Calculated properties

LiBO2 (I-42d) by the Bethe-Salpeter equation for an X-ray absorption spectrum (on r2SCAN's bands) => σ<sub>abs</sub> at the first B K-edge XAS peak (BSE) 17.8 Mb